HfO2 (Pca2_1), Sc–Ti defect pair (Sc_Hf–Ti_Hf), charge 0, spin 1/2, about C1 symmetry, nucleus: Hf with 7 O at 2.02 to 2.30 Å, 2.3 Å from the atom with the most spin
functional: r2SCAN on HSE06 geometries
remark: a lower, rearranged state exists; the electron may be partly the host's own
integrated spin magnetization in the atom's Voronoi volume: -0.010 electrons